DFT results

## Sr2CeTa2N6 (I4/mmm)
r²SCAN results
optical dielectric constant: 8.72
wavenumber of the softest optical phonon: 78 1/cm
highest zone-centre vibrational frequency including the LO shift: 875 1/cm
vibrational frequency of strontium moving in phase with its own copies: 129 1/cm

## BaMgTe2 (Pmc21)
r2SCAN+rVV10 results
calculated band-gap energy: 1.84 eV